- WIrCo2 (Cmcm), (010)-oriented surface, 8.9 Å film: r2SCAN+rVV10 calculated energy band gap 0.00 eV